DFT results

solid Lu(C8H17N2)3 (C8H17N2 has SMILES CC[N-]C(C)=NC(C)(C)C), molecular crystal, space group P21/c, 4 formula units per primitive cell, hypothetical packing copied from the Gd analogue
functional: rev-vdW-DF2
mean Lu-N bond length: 2.313 Å
shortest intermolecular H-H contact: 2.05 Å
shortest intermolecular C-H contact: 2.77 Å
shortest intermolecular N-H contact: 2.82 Å